First-principles data

the loss of one O atom from adsorbed HCO to the Al/Ru-terminated RuAl(110) surface, leaving CH* and O* was studied in optB88-vdW//rev-vdW-DF2 (remark: the same calculation in rev-vdW-DF2 missed its lab check), where its Ea from the adsorbed reactant equals 0.49 eV. An ordered monolayer of the alkyne C14H26 (R-C≡CH → RCC* + ½ H2, R = dodecyl) on clean Pt(111) single-crystal surface was studied in optB88-vdW on rev-vdW-DF2 geometries (remark: this kind of calculation missed its lab check), where its most favourable monolayer density in terms of energy per molecule (of 3.75, 4.28 and 5) equals 3.75 molecules/nm². Within rev-vdW-DF2, a heterostructure of monolayer PtSe2 on polar monolayer CuBiP2Se6 (polar layer strained into a √3×√3 on 1×1 coincidence cell at 30° rotation, its side without copper facing PtSe2 and its dipole pointing the opposite way) (remark: not checked against measurements) is found to have a conduction band offset of PtSe2 relative to the polar layer of 0.113 eV and a PtSe2 CBM referenced to the vacuum level on the polar-layer side of -4.175 eV. Within optB88-vdW//rev-vdW-DF2, atomic H adsorbed on Al-terminated θ-CuAl2(001) precovered with 2.2 hfac per nm² (1.83 nm² cell, hfac: hexafluoroacetylacetonate) (remark: the same calculation in rev-vdW-DF2 missed its lab check on clean surfaces; the layer rearranges into a lower form than its reference; the search may have missed a lower arrangement of the layer) is found to have a H2(g)-referenced formation energy of -0.18 eV. ZrO2 with the monoclinic P21/c structure and dual cation substitution by Mg (6.25%) and Ta (12.5%) (fully relaxed, single Zr26Ta4Mg2O64 SQS) was studied in PBEsol, where its mean static dielectric constant at fixed strain equals 21.1, its smallest principal component of the clamped static dielectric tensor equals 17.4, its intermediate principal static κ at fixed strain equals 21.9 and its largest principal static relative permittivity ε^S equals 24.2. Within ωB97X-D3(BJ), the reactant complex of the gas-phase protolysis InCl3 + HN(CH3)2 → In(N(CH3)2)Cl2 + HCl (singlet) is found to have a d(In–Cl) for the bond broken by the reaction of 2.32 Å, an indium-chlorine bond order from Mayer analysis for the bond that the reaction breaks of 0.97, a d(H–N) for the bond broken by the reaction of 1.02 Å, a hydrogen-nitrogen bond order from Mayer analysis for the bond that the reaction breaks of 0.95, a r_In–N (bond formed during the reaction) of 2.25 Å and an In–N Mayer BO (bond made in the reaction) of 0.43. Within r2SCAN+rVV10, wurtzite ZnO co-doped with Li (8.33% of cation sites) and Sc (8.33% of cation sites) (zero pressure, single Zn40Li4Sc4O48 SQS realization, lowest switching path found with all atoms free to move independently, 48 f.u.) is found to have a volume per cation at the transition state of 22.56 Å³, a c/a at the transition state of 1.303 and a calculated Eg (at the transition state) of 1.50 eV. Within a collision-limit estimate on ωB97M-V//PBE0-D3(BJ), the gas-phase reaction Ti(SiH3)(OMe)3 → Ti(OMe)3 + SiH3 (remark: not checked against measurements) is found to have an upper bound on log10(k∞/s⁻¹) at 200 °C of -2.4, an upper bound on log10(k∞/s⁻¹) at 300 °C of 1.3 and an upper bound on log10(k∞/s⁻¹) at 400 °C of 4.0. the reaction Ta((CH3)3CN)(N(CH3)2)* → Ta(N(CH3)2)* + (CH3)3CN* on Al-terminated Al3Ta(110) precovered with 17.2 Al per nm² (lateral cell area: 1.4 nm²) was studied in RPBE//rev-vdW-DF2 (remark: the surface itself rearranges; the barrier may be too high, as the path starts above the reactants' lowest state; the saddle has no imaginary mode on a rigid slab; a lower path, on which other bonds change too, may exist), where its Ea from the adsorbed reactant equals 0.75 eV. S-site-doped 2H-WS2 (P63/mmc) with an atomic ratio Sb/(S + Sb) of 2.08% (7.7×10²⁰ cm⁻³) (periodically doped bulk layered solid, neutral dopants, cell held at the pristine r2SCAN+rVV10 size and shape, no spin-orbit interaction) was studied in r2SCAN on r2SCAN+rVV10 geometries (remark: not checked against measurements), where its energy of the conduction-band valley at fractional position 0.25 along the K→H line relative to the conduction-band minimum, undoped host equals 0.168 eV and its Δ energy of the conduction valley 0.25 of the way from K to H above the CBM, doped vs. undoped equals 0.047 eV. A Zr atom (in C9H17N2Zr; bonded to 2 N and 5 C, and to 2 O of the surface) of the adsorbed product of the step ZrCp(NMe2)3 → Zr(C5H5)(NMe2)2* + NMe2* on bare monoclinic HfO2(-111) (coverage 0.76 per nm²) was studied in HSE06 ΔSCF on r2SCAN+rVV10 geometries (remark: not checked against measurements; the product may have lower forms; less sure for a transition metal in a compound), where its shift in Zr 3d5/2 binding energy from Zr bonded to 3 N and 5 C in gas-phase ZrCp(NMe2)3 equals 1.25 eV. Within rev-vdW-DF2, CoCl on Co/Si-terminated CoSi(100) with 6.8 preadsorbed CH3 per nm² (lateral cell area: 1.17 nm²) (remark: the layer rearranges into a higher form than its reference, and a lower one may exist) is found to have a shortest Co-Si distance (adsorbate Co, surface Si) of 2.17 Å, a shortest adsorbate-surface Co-Co bond length of 2.42 Å, a shortest Cl-Co distance (adsorbate Cl, surface Co) of 2.28 Å and an internal Co-Cl bond length of the adsorbate of 2.19 Å. Within harmonic transition-state theory on r2SCAN+rVV10//rev-vdW-DF2, the reaction AlH(N(CH3)3)* → AlH* + N(CH3)3* on Al-terminated NiAl(100) (remark: the same calculation in rev-vdW-DF2 missed its lab check on barriers; only an estimate, as no saddle converged) is found to have a lg(k_fwd/s⁻¹) at 200 °C of 2.6, a lg(k_fwd/s⁻¹) at 300 °C of 4.5, a lg(k_fwd/s⁻¹) at 400 °C of 5.9 and a log10 of the reverse rate coefficient in s⁻¹ per surface site at 300 °C, for unit coverages of the reacting species of 5.0. BN in P63mc (wurtzite structure, in shear on (0001) along [1-100], other stresses relaxed) was studied in r2SCAN, where its ε⊥ (normal to the slip plane) at shear strain γ = 1.4% equals 0.0 %, its ε⊥ (normal to the slip plane) at shear strain γ = 3.5% equals 0.0 %, its ε⊥ (normal to the slip plane) at shear strain γ = 7% equals 0.1 %, its ε⊥ (normal to the slip plane) at shear strain γ = 10.5% equals 0.3 %, its ε⊥ (normal to the slip plane) at shear strain γ = 14% equals 0.5 % and its ε⊥ (normal to the slip plane) at shear strain γ = 17.5% equals 0.7 %. Within PBEsol on HSE06 geometries, silver replacing silicon in 3C-SiC in F-43m, No. 216 (3C polytype, charge -2, spin 1/2, about C3v symmetry, nucleus: Si with 4 C at 1.87 to 1.89 Å, 4.6 Å from the atom with the most spin, mean of 3 alike) (remark: a mean over unlike nuclei or directions; the isotropic part lacks core polarization) is found to have a ²⁹Si a_iso of -2.41 MHz and an anisotropic HF interaction constant b for ²⁹Si (defined by A∥ = a + 2b) of -0.84 MHz. Within r2SCAN+rVV10, the etch step (*N)3SiF + HF(g) + NH3(g) → (*N)2SiF2 + *NH + NH3(g) (HF breaking the Si-N back bond, with NH3 as the proton's relay) on amorphous Si3N4 terminated with 4.3 F atoms and 4.3 NH groups per nm² (cleavage of the 1.80 Å bond of the Si initially coordinated by F at 1.58 Å and N at 1.73, 1.77 and 1.80 Å, cell area 1.16 nm²) (remark: not checked against measurements; its edge-sharing tetrahedra may be unusually reactive; one patch of a glass that a learned potential made; one site of one small amorphous model; the surface is metastable, as it has a lower form) is found to have an E_rxn (non-interacting products minus non-interacting reactants) of -2.05 eV, a reaction energy from separated reactants to adsorbed products of -2.64 eV and a desorption energy of the gas-phase product of 0.59 eV. Within PBEsol ΔSCF on r2SCAN+rVV10 geometries, a surface Ta atom (bonded to H and 10 Ta, and to C of the adsorbate; 0.1 Å above the adsorbate-free surface's top heavy atom; one of 3 alike) beside reacted MgCp2 (split into C10H8Mg (on Ta) and 2 × H (on Ta)) on uncovered (110) face of tantalum (surface concentration Γ = 0.81 nm⁻²) (remark: its lab check passed, but had no case like this; other products may be lower) is found to have a Ta 4f7/2 core-level binding energy (CLBE, Fermi-level reference, aligned to one measured peak) of 22.01 eV and a Ta 4f7/2 binding energy shift relative to the substrate peak of 0.45 eV. Within HISS, C on O's site near the interface of amorphous Al2O3 on β-Ga2O3(-201) (β-Ga2O3, d = 0.8 Å from interface 1) (remark: one site in one model; a metastable level in HSE06; includes a wider rearrangement of the stack; the same calculation in HSE06 missed its lab check) is found to have a charge transition level (CTL) +5/+4 with the β-Ga2O3 VBM set to zero of 2.28 eV, a charge transition level (CTL) +4/+3 with the β-Ga2O3 VBM set to zero of 4.87 eV, a charge transition level (CTL) +3/+2 with the β-Ga2O3 VBM set to zero of 3.45 eV and a charge transition level (CTL) +2/+1 with the β-Ga2O3 VBM set to zero of 3.38 eV. Within one-shot HSE06 on r2SCAN+rVV10 orbitals and geometries, a freestanding (011)-oriented antipolar Pbca Hf0.5Zr0.5O2 thin film with a thickness of 12 cation layers (indices based on a 10.0 × 5.2 × 5.1 Å unit cell, layered Hf/Zr ordering, bare surfaces) (remark: not checked against measurements) is found to have a surface energy (mean of both faces) of 1.69 J/m2, an E − E(bulk monoclinic P21/c) of 376.1 meV per cation and a parent bulk phase energy with the monoclinic (P21/c) bulk set to zero of 54.8 meV per cation. An O atom (bonded to 3 Ga; to 1 In and 2 Ga without the defect; 1.60 Å from the defect) at interstitial H (charge -1; as a hydroxyl; nearest metals Ga at 2.4 Å, In at 2.7 Å, Ga at 2.8 Å, Ga at 3.0 Å and Ga at 3.0 Å) in amorphous InGaZnO_x (In/Ga/Zn molar ratio 3/2/1) was studied in r2SCAN (remark: not checked against measurements; a learned potential made the glass; metals trap two of the electrons, and in HSE06 such forms are almost never as stable as charge +1; without the cell's charged background, about 0.2 eV higher per unit of positive charge; with the core hole its sign may differ), where its initial-state contribution to the O 1s binding energy shift from the average over O atoms in the defect-free film equals -0.07 eV and its O 1s binding energy shift without final-state effects, relative to the same atom in the absence of the defect equals -0.03 eV. Within HSE06, silicon on the hafnium site adjacent to silicon on the hafnium site in hafnon (HfSiO4) (charge +1, spin 1/2, about C1 symmetry, nucleus: O with 1 Si at 1.63 Å and 2 Hf at 2.12 to 2.28 Å, 2.8 Å from the atom with the most spin) is found to have a ¹⁷O hyperfine coupling (Axx + Ayy + Azz)/3 of -4.68 MHz, a uniaxial hyperfine constant b of the oxygen-17 nucleus (A∥ = a + 2b) of -4.36 MHz, a ¹⁷O NQCC of 2.85 MHz, an EFG asymmetry parameter η of 0.88, a Voronoi atomic spin population ρ of 0.022 electrons and a local s-channel spin population (PAW-sphere projection) of 0.001 electrons. Cobalt replacing germanium in alpha-quartz GeO2 in P3_121, No. 152 was studied in r2SCAN with HSE06 band edges (remark: such peaks were too low in GaN; this method missed its lab check on levels), where its emission peak energy for radiative hole capture in charge state -1 equals 2.61 eV. The reaction O-H* + ZnEt2 → O-ZnEt* + C2H6 (first ligand exchange) on β-Ga2O3(010) with a hydroxyl coverage of 5.8 terminal plus 5.8 bridging OH per nm² (lateral cell size 1.37 nm²) was studied in transition-state theory on HSE06-D3(BJ)//r2SCAN+rVV10 (remark: r2SCAN+rVV10 missed its lab check on barriers), where its log10 of the rate constant (s⁻¹) for reaction from the adsorbed state at 100 °C equals 8.9, its log10 of the rate constant (s⁻¹) for reaction from the adsorbed state at 200 °C equals 9.8, its log10 of the rate constant (s⁻¹) for reaction from the adsorbed state at 300 °C equals 10.3 and its log10 of the rate constant (s⁻¹) for reaction from the adsorbed state at 400 °C equals 10.7. gaseous Y(NMe2)2 (name: bis(dimethylamido)yttrium) was studied in ωB97M-V//ωB97X-D3(BJ) (remark: not checked against measurements), where its electron affinity E(optimized neutral) − E(optimized anion) equals 0.76 eV. One Ar atom in InGaZnO4 with an amorphous structure (deepest energy well in a single cell, centered 2.29 Å from the closest atom of the undisturbed matrix, with a closest contact of 2.83 Å between Ar and Zn) was studied in r2SCAN+rVV10 (remark: not checked against measurements; a learned potential made the glass; bonds of the glass change), where its dissolution energy (referenced to the free gas, negative if favorable) equals 0.49 eV and its solution-energy zero-point correction ΔE_ZPE equals 0.03 eV. Within r2SCAN + harmonic transition-state theory, migration of the hydrogen interstitial in tetragonal Nb4N3 in I4/mmm, No. 139 (in the (001) plane, along the overall fastest direction, excluding tunneling, 1 bar H2 atmosphere, hypothetical dilute solution without compound formation) (remark: not checked against measurements; a lower path may have been missed; beyond the dilute limit, so only a formal value) is found to have a log₁₀ of the permeability Φ (atoms m⁻¹ s⁻¹) at 100 °C of -20.0, a log₁₀ of the permeability Φ (atoms m⁻¹ s⁻¹) at 400 °C of -2.2 and a log₁₀ of the permeability Φ (atoms m⁻¹ s⁻¹) at 800 °C of 6.1. an extra Rh atom in amorphous Zr2Al2O7 (charge +1, mean over cells) was studied in PBEsol on r2SCAN geometries (remark: not checked against measurements; a learned potential made the glass; an electronic state is unsure; a lower path may be missing), where its diffusion barrier for 10 Å of travel starting at the global-minimum site equals 2.63 eV. Within HSE06 on r2SCAN geometries, a Ga atom (neighbours O at 1.81, 1.82 and 1.86 Å; H at 1.67 Å; nearest metal Zn at 2.85 Å; 1.67 Å from the defect) at an O vacancy holding one H (charge +1; as H on metal; the missing O was bonded to 2 Ga and 1 Zn; nearest metals Ga at 1.8 Å, Ga at 1.9 Å, Zn at 2.2 Å, Ga at 2.9 Å and Zn at 3.4 Å) in amorphous In-Ga-Zn oxide (In:Ga:Zn = 1:3:2) (remark: such values missed their lab check; a learned potential made the glass; the sign means little, as η is near 1) is found to have a ⁷¹Ga quadrupole coupling constant (C_Q) of -13.1 MHz and an EFG asymmetry parameter η of 1. Within HSE06 on r2SCAN geometries, an O atom (bonded to 2 In and 2 Zn at 2.05 to 2.16 Å) in amorphous InGaZnO_x (In/Ga/Zn molar ratio 2/1/3) (non-defective cell, melt-quench realization 4) (remark: such values missed their lab check; a learned potential made the glass) is found to have an electric quadrupole coupling constant C_Q of the O-17 nucleus of 1.47 MHz. one N atom adsorbed on the bare (0001) surface of α-Al2O3 was studied in r2SCAN+rVV10 (remark: not checked against measurements), where its adsorption energy referenced to the isolated gas-phase atom (negative if bound) equals -0.989 eV. Within PBEsol, perovskite-type BaTiO3 in which tantalum replaces 1 of the titanium atoms and nitrogen replaces 1 of the oxygen atoms in 8 formula units (minimum-energy configuration among those sampled, fully optimized, Cm symmetry, a ≤ b ≤ c in pseudocubic notation) (remark: not checked against measurements; the cell is polar, so this may be a frozen ferroelectric's response; includes local shifts around the defects) is found to have an ionic polarisation (point-charge model, formal valences) of 21.8 μC/cm². Within r2SCAN, an O atom (bonded to 1 In and 2 Ga; 2.58 Å from the defect) at an O vacancy with one H 2.3 Å away (charge -1; as H on metal; the missing O was bonded to 1 In and 3 Ga; the metals nearest to the vacant site are Ga at 1.6 Å, Ga at 1.7 Å, Ga at 2.3 Å, In at 2.7 Å and Ga at 3.3 Å) in a-In-Ga-O (cation ratio In:Ga = 1:2) (remark: not checked against measurements; a learned potential made the glass; metals trap two of the electrons, and in HSE06 such forms are almost never as stable as charge +1; without the cell's charged background, about 0.2 eV higher per unit of positive charge; with the core hole its sign may differ) is found to have an initial-state contribution to the O 1s binding energy shift from the average over O atoms in the defect-free film of -0.10 eV and an O 1s binding energy shift without final-state effects, relative to the same atom in the absence of the defect of -0.16 eV.